When InTlLi$_2$S$_4$ in #82 is calculated with r2SCAN, the distance to the next valence band is 0.00 eV.

When Cs4Os2OCl10 in Pbca is calculated with r²SCAN+rVV10, the distance to the next valence band is 0.00 eV.

When PdNaIO$_6$ in #163 is calculated with r2SCAN, the distance to the next valence band is 0.00 eV.

We ran r²SCAN+rVV10 on K$_2$TeI$_6$ in #14 and found that its distance to the next valence band is 0.00 eV.

When CaAgK$_2$Cl$_5$ in #36 is calculated with r²SCAN+rVV10, the distance to the next valence band is 0.01 eV.

We ran r2SCAN on GaTlLi$_2$O$_4$ in #121 and found that its distance to the next valence band is 0.05 eV.

We ran r²SCAN+rVV10 on CsRbSiS3 in C2/m and found that its distance to the next valence band is 0.00 eV.

When VSnKO$_5$ in #15 is calculated with r2SCAN, the distance to the next valence band is 0.23 eV.

When C15H11BF2N2 in C2/c is calculated with r²SCAN+rVV10, the distance to the next valence band is 0.00 eV.

When Ca$_2$RbCs$_2$Cl$_7$ in #139 is calculated with r²SCAN+rVV10, the distance to the next valence band is 0.00 eV.

When SrTe$_2$O$_5$ in #14 is calculated with r2SCAN, the distance to the next valence band is 0.03 eV.

We ran r2SCAN on Ca$_4$SiP$_4$ in #218 and found that its distance to the next valence band is 0.00 eV.